Computed values

compound; space group; case; method; remark; result
(110)-oriented tetragonal NbNO surface; I41md; 7.0 Å film; PBE; -; IP 6.3 eV
hexagonal Nb3CN2; P-6m2; Mo atom occupying a Nb lattice site (next to 3 C and 3 N), 1 in 12; PBEsol; -; density of states within about 0.4 eV of the Fermi energy 0.342 states/eV per atom
trigonal Ta2NbVC2; P3m1; -; PBE; -; "unit-cell edge length a 3.080 Å; c lattice constant 19.42 Å"
Sn4S4Te3Se; P3m1; -; PBEsol; doubtful: it includes the strain energy of another functional's geometry; E_f -0.2 eV atom⁻¹
rhombohedral InGaSeTe; R3m; two-dimensional crystal, 1 layer; PBEsol; doubtful; IP 5.8 eV
Nb2WMo2; R-3m; (0001) surface, 4.6 Å film; PBE; -; density of states within about 0.2 eV of the Fermi energy 1.161 states/eV per atom
rock-salt CsCl; Fm-3m; (110) surface, 12.2 Å film; PBEsol; -; surface energy per unit area 0.2 J/m²
Zr3MoN4; P-6m2; (11-20) surface, 7.8 Å film; PBE; -; surface energy per unit area 1.7 J/m²
Mg3Zn3TeSe5; P31m; -; revTPSS; -; theoretical VBM–CBM gap 1.9 eV
(100)-oriented monoclinic Zr2Si3Ge surface; C2; 9.0 Å film; PBE; -; electron work function 3.9 eV
hexagonal LaH3O3; P63/m; -; PBEsol; -; mean atomic volume 10 A^3/atom
trigonal MoSeTe; P-3m1; two-dimensional crystal, 4 layers; HSE06@PBE; -; theoretical VBM–CBM gap 0.9 eV
GeSi5N8; Pm; neutral Si vacancy (site 3 of 5), 28-atom cell; PBE; doubtful: the moment doesn't fit the electron count, so bands are partly filled on this k-mesh; "net spin magnetisation per cell 3.674 Bohr magnetons; highest spin magnetic moment among all atomic sites 0.653 Bohr magnetons"
wurtzite AlP; -; -; PBE; -; mean atomic volume 21 A^3/atom
orthorhombic GaAl4P5; Imm2; -; PBEsol; doubtful; electron band mass 0.32 mₑ
monoclinic Al4SnO8; C2/m; neutral Al monovacancy (4-fold site), 39-atom cell; r2SCAN+D3(BJ); -; "net spin magnetisation per cell 3 Bohr magnetons; highest spin magnetic moment among all atomic sites 0.579 Bohr magnetons"